The band of the rock of CH3 bonded to N (mixed with the rock of CH3 bonded to C; rock of CH2 bonded to C and N; the higher in wavenumber of 2 such; 3 modes per cell) at the reacting site after the step Hf(NEtMe)4 → Hf(NEtMe)3* + NEtMe* on bare p(2x2) Si(100) slab with buckled Si–Si dimers (1.2 nm² surface cell) was studied in rev-vdW-DF2 (remark: not checked against measurements; the product may have lower forms), where its surface-normal component of the infrared intensity per cell equals 8.5 km/mol.

The band of the Si-O stretch of OH bonded to Si (mixed with the motion of the slab's own bonds; the lower in wavenumber of 2 such; one mode per cell) at the reacting site after the step O-H* + Mo(NtBu)2(NMe2)2 → O-Mo(NtBu)2(NMe2)* + HNMe2 on Q³ α-cristobalite SiO2(101) surface (4.9 SiOH nm⁻²) (1.6 nm² surface cell) was studied in DFT-PBEsol (remark: not checked against measurements; the product may have lower forms), where its surface-normal component of the infrared intensity per cell equals 9.3 km/mol.